At the r²SCAN on r²SCAN+rVV10 geometries level, a surface Ru atom (bonded to 9 Ru, and to C of the adsorbate; level with the adsorbate-free surface's top heavy atom) beside intact adsorbed 3-hexyne on clean (0001) surface of ruthenium (0.99 nm⁻² coverage) shows a ground-state q_Bader(Ru) of 0.10 e and a final-state Bader charge of Ru, including the core-hole charge of -0.20 e.